DFT results

We ran r²SCAN on interstitial H next to interstitial N in diamond cubic Si (Fd-3m) (charge 0, C1 symmetry, local vibrational mode: the 4th highest of 4) (remark: the structure may be metastable in r2SCAN) and found that its wave number within the harmonic approximation is 644 cm^-1 and its harmonic vibrational frequency with the defect's ¹⁴N replaced by ¹⁵N is 638 cm^-1.

When a gain peak (mostly the antisymmetric C-H stretch of CH3 bonded to C) in the infrared difference spectrum (after less before, reacting groups only, field normal to the surface, 20 cm-1 line width) of the step O-H* + Si(nPr)Cl3 → O-Si(nPr)Cl2* + HCl on low-cristobalite SiO2(101) (single-silanol coverage: 4.9 nm⁻²) (computational cell 1.6 nm² in area) is calculated with r2SCAN+rVV10 (remark: such values missed their lab check in r2SCAN+rVV10; the product may have lower forms), the wave number (harmonic) is 3085 cm^-1.